We ran DFT (r2SCAN) on As2 Sc3 (P4/m, No. 83) and found that its net magnetic moment μ is 0.19 μ_B/atom. When Ti2IrGa (Cmmm) is calculated with DFT (r2SCAN), the net magnetic moment μ is 0.00 μ_B/atom.